Calculated properties

We ran HSE06 on r2SCAN geometries on an O atom (bonded to 2 In and 2 Zn at 1.99 to 2.23 Å) (the lower in coupling of 2 such) in amorphous oxide with a metal composition of In:Ga:Zn = 5:1:3 (quenched structure 4, no defects) (remark: such values missed their lab check; a learned potential made the glass; the sign means little, as η is near 1) and found that its ¹⁷O quadrupole coupling C_Q (eQV_zz/h) is -2.87 MHz.

When an O atom (bonded to 3 Ga at 1.81 to 1.94 Å) in amorphous oxide with a metal composition of In:Ga:Zn = 1:4:1 (quenched structure 1, no defects) is calculated with HSE06 on r2SCAN geometries (remark: such values missed their lab check; a learned potential made the glass), the ¹⁷O quadrupole coupling C_Q (eQV_zz/h) is 4.95 MHz.